Simulation summary

| formula | symmetry | theory | result |
|---|---|---|---|
| orthorhombic Bi₂ZnHf₂ | Immm | DFT-PBE | crystallographic density Dx 11.53 g cm⁻³; decomposition energy ΔEd (compound minus competing phases) 128 meV/atom; cohesive energy per atom 3.85 eV per atom; density of states at the Fermi level 0.40 per eV per atom |
| trigonal RuAgRb₂Br₆ | P3̄m1 | DFT-r2SCAN | crystallographic density Dx 4.35 g cm⁻³; decomposition energy ΔEd (compound minus competing phases) 19 meV/atom; cohesive energy per atom 2.93 eV per atom |
| NaHgAs | P63/mmc | DFT-r2SCAN | crystallographic density Dx 6.62 g cm⁻³; decomposition energy ΔEd (compound minus competing phases) 13 meV/atom; cohesive energy per atom 1.80 eV per atom; density of states at the Fermi level 0.04 per eV per atom |
| trigonal ZnSi₄P₄Br₂ | P3̄m1 | r2SCAN+rVV10 | crystallographic density Dx 3.21 g cm⁻³; decomposition energy ΔEd (compound minus competing phases) 38 meV/atom; cohesive energy per atom 3.84 eV per atom |
| orthorhombic Ir₂ErSi | Pnma | DFT-PBE | crystallographic density Dx 14.45 g cm⁻³; decomposition energy ΔEd (compound minus competing phases) 116 meV/atom; density of states at the Fermi level 0.54 per eV per atom |
| orthorhombic AlAgCa | Pnma | DFT-r2SCAN | crystallographic density Dx 4.38 g cm⁻³; decomposition energy ΔEd (compound minus competing phases) 2 meV/atom; cohesive energy per atom 3.19 eV per atom; density of states at the Fermi level 0.32 per eV per atom |
| La2Pd3Cd14 | R-3m | DFT-r2SCAN | crystallographic density Dx 8.85 g cm⁻³; decomposition energy ΔEd (compound minus competing phases) -10 meV/atom; cohesive energy per atom 2.22 eV per atom; density of states at the Fermi level 0.45 per eV per atom |
| hexagonal Zn₅Eu | P6/mmm | DFT-r2SCAN | crystallographic density Dx 7.57 g cm⁻³; cohesive energy per atom 1.88 eV per atom; density of states at the Fermi level 0.47 per eV per atom |
| Ba2BiScO6 | R-3 | DFT-PBE | crystallographic density Dx 6.86 g cm⁻³; cohesive energy per atom 5.32 eV per atom |
| Lu3GeB | Pm-3m | DFT-r2SCAN | crystallographic density Dx 9.25 g cm⁻³; cohesive energy per atom 5.07 eV per atom; density of states at the Fermi level 0.22 per eV per atom |
| tetragonal Cu₅LiSi₂ | P4/mmm | DFT-r2SCAN | crystallographic density Dx 6.81 g cm⁻³; decomposition energy ΔEd (compound minus competing phases) 46 meV/atom; cohesive energy per atom 3.91 eV per atom; density of states at the Fermi level 0.21 per eV per atom |
| trigonal NbTaN | P31m | DFT-PBEsol | crystallographic density Dx 12.12 g cm⁻³; density of states at the Fermi level 0.36 per eV per atom |